Computed values

monoclinic arsenic triselenide [C2/m], under uniaxial strain of -3% in the [100] direction; HSE06+D3(BJ) (remark: without LO-TO splitting); highest-frequency Γ mode without LO–TO splitting 261 cm^-1
high-pressure orthorhombic iron tetraphosphide; LDA; minimum optical phonon frequency ω$_{min}$ at the Γ point (imaginary modes negative) 181.6 cm^-1
trigonal BiZnCsBr$_6$ [P312]; SOGGA; m$_e$* 0.87 mₑ
monoclinic YLa$_4$Si$_2$O$_{12}$ [Cm]; SevenNet-0 (machine-learned potential); average volume per atom 14 Å^3/atom
orthorhombic Au$_4$Pd$_6$LaCa [Immm]; HSE06; density of states N(E) averaged over approximately E$_F$ ± 0.4 eV 0.296 states/eV per atom
monoclinic Mg$_2$SrCs$_2$S$_4$ [C2/m], (001) biaxial strain, ε = -0.8%; PBEsol; average volume per atom 28 Å^3/atom
monoclinic ordered Cd$_{0.5}$Hg$_{0.25}$Zn$_{0.25}$Se [Cm], (001) biaxial strain, ε = -1.6%; PBEsol; total energy per atom referenced to zero strain 2.759 meV per atom; mean biaxial stress (tension positive) -1.038 GPa
hexagonal WTiS$_2$Te$_2$ [P-6m2]; r2SCAN+rVV10; net spin moment 0.0 μ_B/atom